With DD-PBE0 on HSE06 geometries, we obtain for a pair made of zinc substituting for aluminum and germanium substituting for aluminum in sapphire (aluminum oxide) (charge -1, spin 1/2, about C3 symmetry, nucleus: Ge with 6 O at 1.99 to 2.07 Å, part of the defect and with the most spin) (remark: this charge is never the stable one) a quadrupole coupling eQVzz/h of ⁷³Ge of 11.3 MHz and a net spin on the atom (in its Voronoi cell) of 0.416 electrons.
Calculations on Mg on Ge's site in alpha-quartz GeO2 (space group P3121) (charge +1, spin 3/2, about C2 symmetry, nucleus: Ge with 4 O at 1.72 to 1.82 Å, 1.82 Å from the atom with the most spin, mean of 2 alike) with HSE06 (remark: a lower, rearranged state exists; the ground state is unsure) yield a quadrupole coupling eQVzz/h of ⁷³Ge of -48.0 MHz, a field-gradient asymmetry η of 0.30, a net spin on the atom (in its Voronoi cell) of -0.012 electrons, a net s spin on the atom (in its PAW sphere) of -0.005 electrons, a net p spin on the atom (in its PAW sphere) of -0.014 electrons and a net d spin on the atom (in its PAW sphere) of 0.001 electrons.
With DD-PBE0 on HSE06 geometries, we obtain for a pair made of oxygen substituting for nitrogen and germanium substituting for aluminum in aluminum nitride (charge -1, spin 1/2, about C1 symmetry, nucleus: Ge with 2 N at 1.98 to 2.02 Å, part of the defect and with the most spin) (remark: this charge is never the stable one) a quadrupole coupling eQVzz/h of ⁷³Ge of -46.9 MHz and a net spin on the atom (in its Voronoi cell) of 0.341 electrons.
With r²SCAN on HSE06 geometries, we obtain for a pair made of germanium substituting for zirconium and germanium substituting for zirconium in baddeleyite (zirconium dioxide) (charge +1, spin 1/2, about Ci symmetry, nucleus: Ge with 5 O at 1.82 to 1.96 Å, part of the defect, 1.85 Å from the atom with the most spin, mean of 2 alike) (remark: the sign means little, as η is near 1) a quadrupole coupling eQVzz/h of ⁷³Ge of 22.7 MHz.
Calculations on a pair made of hydrogen at an interstitial site and germanium substituting for yttrium in C-type yttria (charge -1, spin 1/2, on the Y site with 6 O at a mean 2.28 Å, about C1 symmetry, nucleus: Ge with 2 O at 1.92 to 1.93 Å, part of the defect and with the most spin) with r²SCAN on HSE06 geometries (remark: this charge is never the stable one) yield a quadrupole coupling eQVzz/h of ⁷³Ge of 55.5 MHz and a net spin on the atom (in its Voronoi cell) of 0.436 electrons.
Calculations on a pair made of zinc substituting for gallium and germanium substituting for gallium in β-gallium(III) oxide (charge +1, spin 1/2, on the Ga site with 4 O at a mean 1.84 Å and the Ga site with 4 O at a mean 1.84 Å, about C1 symmetry, nucleus: Ge with 4 O at 1.74 to 1.78 Å, part of the defect, 4.73 Å from the atom with the most spin) with r²SCAN on HSE06 geometries yield a quadrupole coupling eQVzz/h of ⁷³Ge of -18.5 MHz and a net spin on the atom (in its Voronoi cell) of 0.000 electrons.
With PBEsol on HSE06 geometries, we obtain for Ge on In's site next to Mg on In's site in bixbyite In2O3 (space group Ia-3) (charge +1, spin 1/2, on the In site with 6 O at a mean 2.18 Å and the In site with 6 O at a mean 2.19 Å, about C1 symmetry, nucleus: Ge with 6 O at 1.91 to 1.98 Å, part of the defect, 5.12 Å from the atom with the most spin) (remark: a lower, rearranged state exists) a quadrupole coupling eQVzz/h of ⁷³Ge of -10.8 MHz and a net spin on the atom (in its Voronoi cell) of 0.000 electrons.